First-principles data

Task: estimate the MS2 result for the orthorhombic Au$_{3}$Bi(100) surface [#59] (7.0 Å film) (remark: doubtful: it includes the strain energy of another functional's geometry).
Answer: surface energy 0.93 J/m2

Q: What does MS2 give for the trigonal MnCo$_{2}$(0001) surface [#164] (17.9 Å film) (remark: doubtful: it includes the strain energy of another functional's geometry)?
A: The surface energy is 2.62 J/m2.

Q: What does PET-OMat-S+D3(BJ) (machine-learned potential) give for the monoclinic CsBSe$_{3}$(001) surface [#14] (12.2 Å film)?
A: The surface energy is 0.39 J/m2.

Task: estimate the SevenNet-0 (machine-learned potential) result for the cubic ReSTe(001) surface [#216] (15.3 Å film).
Answer: surface energy 0.25 J/m2

Q: What does PBE+D3(BJ) give for the (001) surface of LiZn [Fd-3m] (8.9 Å film) (remark: doubtful: it includes the strain energy of another functional's geometry)?
A: The surface energy is 1.29 J/m2.

Q: What does SevenNet-l3i5 (machine-learned potential) give for the (001) surface of fcc Ir [Fm-3m] (3.8 Å film)?
A: The surface energy is 1.71 J/m2.

Q: What does DFT (r2SCAN) give for the tetragonal NaPb(110) surface [#123] (11.9 Å film) (remark: doubtful: it includes the strain energy of another functional's geometry)?
A: The surface energy is 0.30 J/m2.

Q: What does DFT (PBEsol) give for the CrB-type TaB(001) surface (6.3 Å film)?
A: The surface energy is 3.83 J/m2.